Formula  Space group  System  Theory  Atomic volume [Å³/atom]
Pb4Sn3S6Se  No. 8  P = 2 GPa  N12  24.9